Computed values

Ag2 F4 Sr1 (P4/mmm)
functional: r2SCAN+rVV10
G-modulus: 15 GPa
Young's modulus E: 42 GPa

Ag2 Li1 O4 V1 (Pna2_1)
functional: r2SCAN meta-GGA
net spin moment: 0.00 μ_B/atom

Nd2PdPb (P21/c)
functional: r2SCAN meta-GGA
ρ: 9.03 g/cm³
ΔE vs. competing phases: 52 meV atom⁻¹
Fermi-level density of states: 0.52 per eV per atom

Si1 V1 (P2_13)
functional: r2SCAN meta-GGA
ρ: 5.02 g/cm³
ΔE vs. competing phases: 104 meV atom⁻¹
cohesion energy: 5.12 eV atom⁻¹
Fermi-level density of states: 0.42 per eV per atom

Fe1 Mn9 (C2/m)
functional: r2SCAN meta-GGA
maximum local magnetic moment: 3.83 μ_B
magnetization: 0.00 T
spin polarization ratio at the Fermi energy (absolute value): 0.00 %

As1 Cu4 K1 Te1 (R3m)
functional: HSE06+D3
net spin moment: 0.00 μ_B/atom

Ga1 Rh1 Sb3 Y1 (Cmcm)
functional: r2SCAN+rVV10
mean atomic volume: 22.1 A^3/atom

TiTaF7 (I4/mmm)
functional: r2SCAN+U+rVV10
net spin moment: 0.00 μ_B/atom